First-principles data

A (1 1 0)-oriented surface of magnesium mercury selenide (MgHgSe₂) (space group I-42d, no. 122) (film 6.4 angstroms in thickness) was studied in HSE12, where its calculated E_g equals 2.72 eV.
Within PBEsol, a (0 1 0)-oriented surface of lithium orthoniobate (space group Pmn2₁, no. 31) (film 11.2 angstroms in thickness) is found to have a calculated E_g of 5.14 eV.
Within HSE06, Cs₂TaCl₄I₂ (space group I4/mmm, no. 139) (remark: doubtful: a missing or small moment may come from starting with too little spin, or none) is found to have a calculated E_g of 0.00 eV.
Within PBEsol, a (0 0 1)-oriented surface of magnesium yttrium germanide (MgYGe) (space group I4/mmm, no. 139) (film 15.1 angstroms in thickness) is found to have a calculated E_g of 0.00 eV.
A (0 1 0)-oriented surface of intermetallic Ca₃PdNi (space group P2₁/m, no. 11) (film 4.2 angstroms in thickness) was studied in r2SCAN, where its calculated E_g equals 0.00 eV.
Within HSE06, a (1 1 0)-oriented surface of GeSi₂ (space group I4₁/amd, no. 141) (9.6-Å-thick slab passivated with hydrogen) is found to have a calculated E_g of 1.92 eV.
Within HSE06+D3(BJ), an atomically thin sheet of VSb₃Se₈ (space group R-3m, no. 166) (1-layer slab) is found to have a calculated E_g of 0.00 eV.
A (1 0 0)-oriented surface of intermetallic Ti₃Ga (space group Pmmn, no. 59) (film 6.9 angstroms in thickness) was studied in HSE06, where its calculated E_g equals 0.00 eV.
A (1 0 0)-oriented surface of zirconium zinc nitride (Zr₂ZnN) (space group Cmcm, no. 63) (film 4.9 angstroms in thickness) was studied in HISS, where its calculated E_g equals 0.00 eV.
Within TASK, Li2SiSe3 (space group Cmc21) is found to have a calculated E_g of 3.49 eV.
AgHg2InSe4 (space group I-42m) was studied in SCAN, where its calculated E_g equals 0.00 eV.
Within PBEsol, the (010) surface of Ti2HgBr4 (space group C2/m) (5.2 Å film) is found to have a calculated E_g of 0.28 eV.